Computed values

DD-RSH-CAM with spin-orbit coupling gives hexagonal barium chloride (BaCl₂) (space group No. 189) a computed band gap of 7.42 eV.